Simulation summary

vdW-DF-C09 run on LaNiAl [P2₁/c], Ga-on-Al substitution, 1 in every 8 substituted finished: N(E) within ~0.4 eV of EF = 0.609 states/eV per atom
HSE03+SOC run on LaIrCoP2 [I-4m2], As substituting for P, 25% As finished: N(E) within ~0.4 eV of EF = 0.372 states/eV per atom
rMS-RPBEl run on YNiAu [P2₁/c] finished: N(E) within ~0.4 eV of EF = 0.660 states/eV per atom
PBEsol run on PtPd₉Zn₂ [P4/mmm], Ni-on-Pd substitution (site 1 of 4), 1 in every 36 substituted finished: N(E) within ~0.4 eV of EF = 1.112 states/eV per atom, maximum local spin moment = 0.612 Bohr magnetons
r2SCAN+D3(BJ) run on ScTe [P6₃/mmc], Br-on-Te substitution (site 2 of 2), 1 in every 16 substituted finished: N(E) within ~0.4 eV of EF = 0.667 states/eV per atom
r2SCAN+SOC run on Sc₃Pd₂Cu [P3̄m1], Zr-on-Sc substitution (next to 1 Cu and 7 Pd), 1 in every 18 substituted finished: N(E) within ~0.4 eV of EF = 0.690 states/eV per atom
WC run on Pt₃Ag₅ [R3̄m] finished: N(E) within ~0.4 eV of EF = 0.436 states/eV per atom
r2SCAN run on MgLa₂Sn₉ [P4/mmm], neutral La-site vacancy, supercell size: 24 atoms finished: N(E) within ~0.4 eV of EF = 0.476 states/eV per atom
LDA run on MgNiN [P4₂/mmc], Sn-on-Mg substitution, 1 in every 8 substituted finished: N(E) within ~0.4 eV of EF = 0.581 states/eV per atom
HSE06 run on 211 MAX phase Nb₂AlC, Ru-on-Al substitution, 1 in every 8 substituted finished: N(E) within ~0.4 eV of EF = 0.360 states/eV per atom
r2SCAN+SOC run on YRu₄P₁₂ [Im3̄], Cl-on-P substitution, 1 in every 24 substituted finished: N(E) within ~0.4 eV of EF = 0.106 states/eV per atom
r2SCAN+SOC run on Zr₆NbMoC₈ [C2/m], neutral Zr-site vacancy (site 2 of 3), supercell size: 48 atoms finished: N(E) within ~0.4 eV of EF = 0.289 states/eV per atom
vdW-DF-cx run on Ca₂Cr₃O₈ [C2/m], neutral antisite Cr on the Ca sublattice, supercell size: 26 atoms finished: N(E) within ~0.4 eV of EF = 0.474 states/eV per atom, spin polarisation of the electronic states near the Fermi level = 99.98 %, net spin magnetic moment per cell = 16 Bohr magnetons, maximum local spin moment = 2.740 Bohr magnetons
mBEEF run on CaIrO3 [Cmcm], Cl substituting for O (4-fold site), 1 in 18 finished: N(E) within ~0.4 eV of EF = 0.506 states/eV per atom
PBEsol+SOC run on VReMoO8 [P3m1] finished: N(E) within ~0.4 eV of EF = 0.297 states/eV per atom, maximum local spin moment = 1.482 Bohr magnetons, max. abs. orbital moment on a single atom = 0.059 Bohr magnetons
OFR2 run on Y₂Cr₂C₃ [C2/m], N-on-C substitution (3-fold site), 1 in every 12 substituted finished: N(E) within ~0.4 eV of EF = 0.613 states/eV per atom